- MgNaRbSb (#129): r²SCAN reflectivity difference ΔR between polarisations at λ = 555 nm 12 points
- Sr15LaBi12Br4 (Im-3m): r²SCAN+rVV10 reflectivity difference ΔR between polarisations at λ = 555 nm 0 points